Calculated properties

| formula | space group | method | result |
|---|---|---|---|
| monoclinic La₃CoGa₂ | C2/c, no. 15 | r²SCAN | La 5d projected DOS at the Fermi level (states/eV per La atom) 0.77; La 4f projected DOS at the Fermi level (states/eV per La atom) 0.089; Co 3d projected DOS at the Fermi level (states/eV per Co atom) 0.79; Ga 4s projected DOS at the Fermi level (states/eV per Ga atom) 0.024; Ga 4p projected DOS at the Fermi level (states/eV per Ga atom) 0.44 |
| Sr4Ca3Ag2 | C2/m | r²SCAN | Sr 4d projected DOS at the Fermi level (states/eV per Sr atom) 0.57; Ca 3d projected DOS at the Fermi level (states/eV per Ca atom) 0.39; Ag 4d projected DOS at the Fermi level (states/eV per Ag atom) 0.017 |
| monoclinic Ba₄PN | P2/m, no. 10 | r²SCAN+rVV10 | Ba 5d projected DOS at the Fermi level (states/eV per Ba atom) 0.26; P 3p projected DOS at the Fermi level (states/eV per P atom) 0.065; N 2p projected DOS at the Fermi level (states/eV per N atom) 0.078 |
| monoclinic Ba₄PdN | C2/m, no. 12 | r²SCAN+rVV10 | Ba 5d projected DOS at the Fermi level (states/eV per Ba atom) 0.45; Pd 4d projected DOS at the Fermi level (states/eV per Pd atom) 0.028; N 2p projected DOS at the Fermi level (states/eV per N atom) 0.15 |
| tetragonal SrCa₄Zn | P4/mmm, no. 123 | r²SCAN | Sr 4d projected DOS at the Fermi level (states/eV per Sr atom) 0.45; Ca 3d projected DOS at the Fermi level (states/eV per Ca atom) 0.50; Zn 3d projected DOS at the Fermi level (states/eV per Zn atom) 0.006 |
| SrFeN2 | P21/c | r²SCAN | Sr 4d projected DOS at the Fermi level (states/eV per Sr atom) 0.055; Fe 3d projected DOS at the Fermi level (states/eV per Fe atom) 0.36; N 2p projected DOS at the Fermi level (states/eV per N atom) 0.20 |
| rhombohedral Ca₄C₃S | R3m, no. 160 | r²SCAN+rVV10 | Ca 3d projected DOS at the Fermi level (states/eV per Ca atom) 0.079; C 2p projected DOS at the Fermi level (states/eV per C atom) 0.009; S 3p projected DOS at the Fermi level (states/eV per S atom) 0.002 |
| tetragonal SrCaAg | I4mm, no. 107 | r²SCAN | Sr 4d projected DOS at the Fermi level (states/eV per Sr atom) 0.75; Ca 3d projected DOS at the Fermi level (states/eV per Ca atom) 0.55; Ag 4d projected DOS at the Fermi level (states/eV per Ag atom) 0.026 |
| Hf2FeCoIr2In2 | P-4m2 | r²SCAN | Hf 5d projected DOS at the Fermi level (states/eV per Hf atom) 0.27; Fe 3d projected DOS at the Fermi level (states/eV per Fe atom) 0.63; Co 3d projected DOS at the Fermi level (states/eV per Co atom) 0.16; Ir 5d projected DOS at the Fermi level (states/eV per Ir atom) 0.24; In 5s projected DOS at the Fermi level (states/eV per In atom) 0.019; In 5p projected DOS at the Fermi level (states/eV per In atom) 0.17 |